First-principles data

With LAK on r2SCAN geometries, we obtain for an O atom (bonded to 1 In and 2 Ga; to 2 In and 2 Ga without the defect; 2.00 Å from the defect) at an O vacancy holding one H (charge +1; as H on metal; the missing O was bonded to 1 In, 1 Ga and 1 Zn; nearest metals In at 1.9 Å, Ga at 2.3 Å, Zn at 2.4 Å, In at 2.8 Å and In at 3.4 Å) in amorphous InGaZnO$_{4}$ (remark: such values missed their lab check; a learned potential made the glass) a C_Q(¹⁷O) of 4.71 MHz.
Calculations on an O atom (bonded to 3 Ga; 3.83 Å from the defect) at an O vacancy holding two H (charge +2; as one H on metal and a hydroxyl; the missing O was bonded to 4 Ga; nearest metals Ga at 1.8 Å, Ga at 2.1 Å, Ga at 2.2 Å, Ga at 2.4 Å and Ga at 3.3 Å) in amorphous Ga$_{2}$O$_{3}$ with LAK on r2SCAN geometries (remark: such values missed their lab check; a learned potential made the glass) yield a C_Q(¹⁷O) of 5.33 MHz.
With r2SCAN, we obtain for an O atom (bonded to 4 In at 2.08 to 2.23 Å) in non-crystalline In–Ga–Zn oxide with [In]:[Ga]:[Zn] = 10:1:1 (defect-free, melt-quenched sample 2) (remark: such values missed their lab check; a learned potential made the glass) a C_Q(¹⁷O) of 2.66 MHz and an asymmetry parameter of the nuclear quadrupole interaction of 0.72.
Calculations on an O atom (bonded to 3 In and 1 Ga; 2.68 Å from the defect) at an O vacancy holding two H (charge +2; as one H on metal and a hydroxyl; the missing O was bonded to 2 In and 2 Ga; nearest metals Ga at 2.0 Å, In at 2.2 Å, Ga at 2.2 Å, In at 2.7 Å and Ga at 3.4 Å) in a-InGaO (In:Ga = 3:1) with LAK on r2SCAN geometries (remark: such values missed their lab check; a learned potential made the glass) yield a C_Q(¹⁷O) of 2.68 MHz.
Calculations on an O atom (bonded to 2 In and 2 Ga; 2.36 Å from the defect) at an O vacancy holding two H (charge +2; as one H on metal and a hydroxyl; the missing O was bonded to 1 In, 1 Ga and 2 Zn; nearest metals Ga at 1.7 Å, Zn at 2.1 Å, Zn at 2.3 Å, In at 2.8 Å and Ga at 3.5 Å) in non-crystalline In–Ga–Zn oxide with [In]:[Ga]:[Zn] = 1:3:2 with LAK on r2SCAN geometries (remark: such values missed their lab check; a learned potential made the glass) yield a C_Q(¹⁷O) of -1.04 MHz.
With r2SCAN, we obtain for an O atom (bonded to 1 In and 2 Zn; 3.98 Å from the defect) at interstitial H (charge -1; as H on metal; nearest metals Zn at 1.6 Å, In at 2.0 Å, In at 3.3 Å, Ga at 3.4 Å and In at 3.6 Å) in non-crystalline In–Ga–Zn oxide with [In]:[Ga]:[Zn] = 2:2:1 (remark: such values missed their lab check; a learned potential made the glass; usually not the lowest form at this charge; includes a lasting rearrangement of the glass) a C_Q(¹⁷O) of 4.82 MHz and an asymmetry parameter of the nuclear quadrupole interaction of 0.26.
With LAK on r2SCAN geometries, we obtain for an O atom (bonded to 2 In, 1 Ga and 1 Zn; 3.79 Å from the defect) at an O vacancy holding one H (charge +1; as H on metal; the missing O was bonded to 3 In; nearest metals In at 2.1 Å, In at 2.1 Å, In at 2.1 Å, Ga at 3.5 Å and In at 3.8 Å) in amorphous In-Ga-Zn oxide (In:Ga:Zn = 3:1:1) (remark: such values missed their lab check; a learned potential made the glass) a C_Q(¹⁷O) of -2.27 MHz.
Calculations on an O atom (bonded to 1 In and 2 Zn; 3.05 Å from the defect) at an O vacancy holding two H (charge 0; as two H on metals; the missing O was bonded to 1 In, 1 Ga and 2 Zn; nearest metals Zn at 1.9 Å, Ga at 1.9 Å, Zn at 2.2 Å, In at 2.8 Å and Ga at 3.4 Å) in non-crystalline In–Ga–Zn oxide with [In]:[Ga]:[Zn] = 3:1:2 with r2SCAN (remark: such values missed their lab check; a learned potential made the glass) yield a C_Q(¹⁷O) of 4.30 MHz and an asymmetry parameter of the nuclear quadrupole interaction of 0.86.
With HSE06 on r2SCAN geometries, we obtain for an O atom (bonded to 4 In; 3.03 Å from the defect) at an O vacancy holding one H (charge +1; as H on metal; the missing O was bonded to 3 In; nearest metals In at 2.1 Å, In at 2.3 Å, In at 2.5 Å, In at 3.1 Å and In at 3.2 Å) in amorphous In-Zn oxide (In:Zn = 5:1) (remark: such values missed their lab check; a learned potential made the glass) a C_Q(¹⁷O) of 2.06 MHz.
Calculations on an O atom (bonded to 2 In and 1 Zn at 1.88 to 2.14 Å) in non-crystalline In–Ga–Zn oxide with [In]:[Ga]:[Zn] = 4:2:3 (defect-free, melt-quenched sample 5) with r2SCAN with semicore states (remark: such values missed their lab check; a learned potential made the glass) yield a C_Q(¹⁷O) of 4.90 MHz.
Calculations on an O atom (bonded to 1 Ga and 2 Zn; to 1 Ga and 3 Zn without the defect; 3.02 Å from the defect) at an O vacancy holding one H (charge +1; as H on metal; the missing O was bonded to 2 Ga and 2 Zn; nearest metals Ga at 1.9 Å, Zn at 2.0 Å, Zn at 2.3 Å, Ga at 2.4 Å and Ga at 3.2 Å) in a-GaZnO (Ga:Zn = 5:1) with HSE06 on r2SCAN geometries (remark: such values missed their lab check; a learned potential made the glass) yield a C_Q(¹⁷O) of 4.60 MHz.
Calculations on an O atom (bonded to 2 In and 1 Ga at 1.84 to 2.24 Å) in amorphous In-Ga oxide (In:Ga = 1:1) (defect-free, quenched sample 1) with r2SCAN with semicore states (remark: such values missed their lab check; a learned potential made the glass) yield a C_Q(¹⁷O) of 5.65 MHz.
Calculations on an O atom (neighbours Zn at 1.97 Å (which has 3 O), In at 2.12 Å (5 O), In at 2.23 Å (5 O), In at 2.27 Å (6 O); 2.7 Å from the defect) at an O vacancy (charge +2; the missing O was bonded to 2 In and 2 Zn; nearest metals Zn at 2.3 Å, In at 2.5 Å, In at 2.7 Å, Zn at 3.1 Å and Zn at 3.2 Å) in a-InZnO (In:Zn = 1:1) with r2SCAN (remark: such values missed their lab check; a learned potential made the glass) yield a C_Q(¹⁷O) of -2.07 MHz and an asymmetry parameter of the nuclear quadrupole interaction of 0.45.
With HSE06 on r2SCAN geometries, we obtain for an O atom (bonded to 3 Ga; 3.52 Å from the defect) at an O vacancy holding one H (charge -1; as H on metal; the missing O was bonded to 2 Ga and 1 Zn; nearest metals Ga at 1.3 Å, Ga at 2.0 Å, Zn at 2.1 Å, Ga at 3.1 Å and Ga at 3.3 Å) in a-GaZnO (Ga:Zn = 2:1) (remark: such values missed their lab check; a learned potential made the glass; metals trap two of the electrons, and in HSE06 such forms are almost never as stable as charge +1) a C_Q(¹⁷O) of 5.59 MHz.
With LAK on r2SCAN geometries, we obtain for an O atom (bonded to 2 In, 1 Ga and 1 Zn; 3.28 Å from the defect) at interstitial H (charge -1; as a hydroxyl; nearest metals Zn at 2.5 Å, Zn at 2.6 Å, In at 2.6 Å, In at 2.8 Å and Ga at 2.8 Å) in non-crystalline In–Ga–Zn oxide with [In]:[Ga]:[Zn] = 2:1:1 (remark: such values missed their lab check; a learned potential made the glass; metals trap two of the electrons, and in HSE06 such forms are almost never as stable as charge +1; includes a lasting rearrangement of the glass) a C_Q(¹⁷O) of -1.94 MHz.
With HSE06 on r2SCAN geometries, we obtain for an O atom (bonded to 3 In and 1 Zn; 3.48 Å from the defect) at an O vacancy holding two H (charge 0; as two H on metals; the missing O was bonded to 2 In and 2 Zn; nearest metals In at 2.2 Å, In at 2.2 Å, Zn at 2.6 Å, Zn at 3.1 Å and In at 3.7 Å) in non-crystalline In–Ga–Zn oxide with [In]:[Ga]:[Zn] = 2:1:2 (remark: such values missed their lab check; a learned potential made the glass) a C_Q(¹⁷O) of -2.89 MHz.